First-principles data

| Compound | Symmetry | Functional | Magnetization M [μ_B/atom] |
|---|---|---|---|
| trigonal ZrNF | P3m1 | rev-vdW-DF2 | 0.00 |